crystal, space group, theory, V/N [Å³/atom]
ordered Cd0.5Zn0.5O, R3m, SevenNet-0 (machine-learned potential), 14.6
ordered Cd0.5Hg0.5Te, Pmc21, PET-OMat-S (machine-learned potential), 36.7